HISS run on interstitial O near the Al2O3/Al0.25Ga0.75N(0001) interface, 0.5 Å into the Al0.25Ga0.75N from interface 1, the Ga face, (0001), of Al0.25Ga0.75N against Al2O3, bonded to 1 Al + 3 Ga at charge +2, bonded to 1 Al + 2 Ga at charge -2 (remark: one site in one model; a metastable level in HSE06; includes a wider rearrangement of the stack; the defect moves or rebonds away from this site; its depth differs with its charge; the same calculation in HSE06 missed its lab check) finished: -1/-2 trap level above the Al0.25Ga0.75N valence band edge = 3.67 eV
DFT-r2SCAN run on N vacancy with 2 F atoms added near the interface between Si3N4 and the polar faces of Al0.25Ga0.75N, 1.4 Å into the Al0.25Ga0.75N from interface 1, the metal face, (0001), of Al0.25Ga0.75N against Si3N4 (remark: one site in one model; a metastable level in HSE06; the same calculation in HSE06 missed its lab check) finished: 0/-1 trap level above the Al0.25Ga0.75N valence band edge = 2.12 eV